Simulation summary

Within r²SCAN, FeCoPt2 in I4/mmm is found to have an electric field gradient (EFG) Vzz at iron nuclei of -1.77 ×10²¹ V/m², an EFG asymmetry (Fe) of 0.00, an electric field gradient (EFG) Vzz at cobalt nuclei of -4.33 ×10²¹ V/m², an EFG asymmetry (Co) of 0.00, an absolute value of the nuclear quadrupole coupling constant of cobalt of 44.0 MHz and a highest ν_NQR(Co) of 9.42 MHz. Ta2FeRh9 in P4/mmm was studied in r²SCAN, where its electric field gradient (EFG) Vzz at tantalum nuclei equals -1.32 ×10²¹ V/m², its EFG asymmetry (Ta) equals 0.00, its absolute value of the nuclear quadrupole coupling constant of tantalum equals 101 MHz, its highest ν_NQR(Ta) equals 21.7 MHz, its electric field gradient (EFG) Vzz at iron nuclei equals 0.70 ×10²¹ V/m² and its EFG asymmetry (Fe) equals 0.00. Y6CoCu5 in Immm was studied in r²SCAN, where its electric field gradient (EFG) Vzz at cobalt nuclei equals 1.15 ×10²¹ V/m², its EFG asymmetry (Co) equals 0.24, its absolute value of the nuclear quadrupole coupling constant of cobalt equals 11.6 MHz and its highest ν_NQR(Co) equals 2.48 MHz. ScHfPd3 in C2/m was studied in r²SCAN, where its electric field gradient (EFG) Vzz at scandium nuclei equals 1.30 ×10²¹ V/m², its EFG asymmetry (Sc) equals 0.11, its absolute value of the nuclear quadrupole coupling constant of scandium equals 6.90 MHz, its highest ν_NQR(Sc) equals 1.48 MHz, its electric field gradient (EFG) Vzz at hafnium nuclei equals 5.92 ×10²¹ V/m² and its EFG asymmetry (Hf) equals 0.01. YAuTe2 in Ima2 was studied in r2SCAN+rVV10, where its electric field gradient (EFG) Vzz at yttrium nuclei equals 4.72 ×10²¹ V/m² and its EFG asymmetry (Y) equals 0.36. Within r²SCAN, La2AgIrO6 in R-3 is found to have an electric field gradient (EFG) Vzz at silver nuclei of 7.57 ×10²¹ V/m², an EFG asymmetry (Ag) of 0.03, an electric field gradient (EFG) Vzz at lanthanum nuclei of 14.2 ×10²¹ V/m², an EFG asymmetry (La) of 0.02, an absolute value of the nuclear quadrupole coupling constant of lanthanum of 70.9 MHz and a highest ν_NQR(La) of 15.2 MHz. Within r²SCAN, Tb3FeGaS7 in P63 is found to have an electric field gradient (EFG) Vzz at iron nuclei of 15.4 ×10²¹ V/m², an EFG asymmetry (Fe) of 0.09, an electric field gradient (EFG) Vzz at gallium nuclei of -0.36 ×10²¹ V/m², an EFG asymmetry (Ga) of 0.56, an absolute value of the nuclear quadrupole coupling constant of gallium of 1.47 MHz and a highest ν_NQR(Ga) of 0.775 MHz. Within r2SCAN+U, Rb2NaCu2F7 in I4/mmm is found to have an electric field gradient (EFG) Vzz at rubidium nuclei of -0.63 ×10²¹ V/m², an EFG asymmetry (Rb) of 0.00, an absolute value of the nuclear quadrupole coupling constant of rubidium of 2.03 MHz, a highest ν_NQR(Rb) of 1.02 MHz, an electric field gradient (EFG) Vzz at sodium nuclei of 0.068 ×10²¹ V/m² and an EFG asymmetry (Na) of 0.00. Ce5Ga2Ge in I4/mcm was studied in r²SCAN, where its electric field gradient (EFG) Vzz at gallium nuclei equals -2.74 ×10²¹ V/m², its EFG asymmetry (Ga) equals 0.34, its absolute value of the nuclear quadrupole coupling constant of gallium equals 11.3 MHz, its highest ν_NQR(Ga) equals 5.76 MHz, its electric field gradient (EFG) Vzz at germanium nuclei equals -5.41 ×10²¹ V/m² and its EFG asymmetry (Ge) equals 0.00. AgBi2TeS3 in R-3m was studied in r2SCAN+rVV10, where its electric field gradient (EFG) Vzz at silver nuclei equals 13.3 ×10²¹ V/m², its EFG asymmetry (Ag) equals 0.00, its electric field gradient (EFG) Vzz at tellurium nuclei equals 21.3 ×10²¹ V/m², its EFG asymmetry (Te) equals 0.00, its electric field gradient (EFG) Vzz at sulfur nuclei equals 2.19 ×10²¹ V/m² and its EFG asymmetry (S) equals 0.38. Within r²SCAN, Mg2Ir3Al9 in Cmcm is found to have an electric field gradient (EFG) Vzz at magnesium nuclei of -0.06 ×10²¹ V/m², an EFG asymmetry (Mg) of 0.56, an absolute value of the nuclear quadrupole coupling constant of magnesium of 0.299 MHz and a highest ν_NQR(Mg) of 0.085 MHz. CsBaAs3 in C2/m was studied in r2SCAN+rVV10, where its electric field gradient (EFG) Vzz at cesium nuclei equals -5.63 ×10²¹ V/m², its EFG asymmetry (Cs) equals 0.89, its absolute value of the nuclear quadrupole coupling constant of cesium equals 0.467 MHz, its highest ν_NQR(Cs) equals 0.092 MHz, its electric field gradient (EFG) Vzz at barium nuclei equals 6.15 ×10²¹ V/m² and its EFG asymmetry (Ba) equals 0.31. Within r2SCAN+U, thallium molybdenum purple bronze (TlMo6O17) is found to have an electric field gradient (EFG) Vzz at thallium nuclei of -8.82 ×10²¹ V/m² and an EFG asymmetry (Tl) of 0.01. Y2TiVO6 in P21/c was studied in r2SCAN+U, where its electric field gradient (EFG) Vzz at yttrium nuclei equals -8.00 ×10²¹ V/m², its EFG asymmetry (Y) equals 0.60, its electric field gradient (EFG) Vzz at titanium nuclei equals -1.34 ×10²¹ V/m², its EFG asymmetry (Ti) equals 0.78, its absolute value of the nuclear quadrupole coupling constant of titanium equals 8.01 MHz and its highest ν_NQR(Ti) equals 1.61 MHz. Within r2SCAN+U, Na4CrO4 in P-1 is found to have an electric field gradient (EFG) Vzz at chromium nuclei of -1.00 ×10²¹ V/m², an EFG asymmetry (Cr) of 0.93, an absolute value of the nuclear quadrupole coupling constant of chromium of 3.62 MHz and a highest ν_NQR(Cr) of 2.05 MHz. Within r²SCAN, SrNiGeSi2 in I4mm is found to have an electric field gradient (EFG) Vzz at silicon nuclei of 5.48 ×10²¹ V/m² and an EFG asymmetry (Si) of 0.02. Ba3Fe3NbSi2O14 in P321 was studied in r2SCAN+U, where its electric field gradient (EFG) Vzz at niobium nuclei equals -3.36 ×10²¹ V/m², its EFG asymmetry (Nb) equals 0.04, its absolute value of the nuclear quadrupole coupling constant of niobium equals 26.0 MHz, its highest ν_NQR(Nb) equals 4.33 MHz, its electric field gradient (EFG) Vzz at silicon nuclei equals -2.50 ×10²¹ V/m² and its EFG asymmetry (Si) equals 0.01. BaMgZn4Al2 in R-3m was studied in r²SCAN, where its electric field gradient (EFG) Vzz at barium nuclei equals -3.02 ×10²¹ V/m², its EFG asymmetry (Ba) equals 0.00, its absolute value of the nuclear quadrupole coupling constant of barium equals 17.2 MHz, its highest ν_NQR(Ba) equals 8.62 MHz, its electric field gradient (EFG) Vzz at magnesium nuclei equals -0.67 ×10²¹ V/m² and its EFG asymmetry (Mg) equals 0.00. Pd3Pt4In in I4/mmm was studied in r²SCAN, where its electric field gradient (EFG) Vzz at indium nuclei equals -2.42 ×10²¹ V/m², its EFG asymmetry (In) equals 0.00, its absolute value of the nuclear quadrupole coupling constant of indium equals 45.1 MHz and its highest ν_NQR(In) equals 7.52 MHz. C16H12Cl2OS in P21 was studied in r2SCAN+rVV10, where its electric field gradient (EFG) Vzz at oxygen nuclei equals -16.9 ×10²¹ V/m², its EFG asymmetry (O) equals 0.07, its absolute value of the nuclear quadrupole coupling constant of oxygen equals 10.4 MHz, its highest ν_NQR(O) equals 3.13 MHz, its electric field gradient (EFG) Vzz at sulfur nuclei equals -21.2 ×10²¹ V/m² and its EFG asymmetry (S) equals 0.86. Within r²SCAN, Y3ThP4 in Cmmm is found to have an electric field gradient (EFG) Vzz at thorium nuclei of 2.45 ×10²¹ V/m², an EFG asymmetry (Th) of 0.54, an absolute value of the nuclear quadrupole coupling constant of thorium of 184 MHz and a highest ν_NQR(Th) of 52.6 MHz. Within r2SCAN+U, Na2PbNpI8 in P2/m is found to have an electric field gradient (EFG) Vzz at sodium nuclei of 0.69 ×10²¹ V/m², an EFG asymmetry (Na) of 0.13, an absolute value of the nuclear quadrupole coupling constant of sodium of 1.75 MHz, a highest ν_NQR(Na) of 0.876 MHz, an electric field gradient (EFG) Vzz at lead nuclei of -27.3 ×10²¹ V/m² and an EFG asymmetry (Pb) of 0.11. Within r2SCAN+rVV10, Sb2Si3O9 in P63/m is found to have an electric field gradient (EFG) Vzz at antimony nuclei of -41.2 ×10²¹ V/m², an EFG asymmetry (Sb) of 0.00, an absolute value of the nuclear quadrupole coupling constant of antimony of 541 MHz, a highest ν_NQR(Sb) of 162 MHz, an electric field gradient (EFG) Vzz at silicon nuclei of 2.06 ×10²¹ V/m² and an EFG asymmetry (Si) of 0.16. Within r²SCAN, MgZn7O8 in Cm is found to have an electric field gradient (EFG) Vzz at magnesium nuclei of 0.28 ×10²¹ V/m², an EFG asymmetry (Mg) of 0.02, an absolute value of the nuclear quadrupole coupling constant of magnesium of 1.33 MHz and a highest ν_NQR(Mg) of 0.397 MHz.